Computed values

At the PET-OMat-S (machine-learned potential) level, ordered Hf$_{0.4}$Zr$_{0.6}$C (space group R$\bar{3}$m) shows an energy of formation of -0.95 eV/atom.
According to LDA, ordered AlP$_{0.5}$As$_{0.5}$ (space group R3m) has an energy of formation of -0.56 eV/atom.
According to GGA-PBEsol, Cd1 Ti1 (space group R$\bar{3}$m) has an energy of formation of 0.08 eV/atom.
At the revPBE level, Ge2 S5 Sc2 (space group P$\bar{3}$m1) (remark: doubtful: it includes the strain energy of another functional's geometry) shows an energy of formation of -1.05 eV/atom.
According to MACE-MPA-0 (machine-learned potential), Ce1 N1 O4 (space group Cmcm) has an energy of formation of -1.82 eV/atom.
According to GGA-PBEsol, La3 Mo2 N3 O4 (space group I$\bar{4}$m2) has an energy of formation of -2.13 eV/atom.
According to GGA-PBEsol, Co3 Fe2 Ni3 (space group Pmmm) (remark: doubtful: it includes the strain energy of another functional's geometry) has an energy of formation of -0.03 eV/atom.
At the r²SCAN level, B1 In5 N6 (space group P31m) shows an energy of formation of -0.12 eV/atom.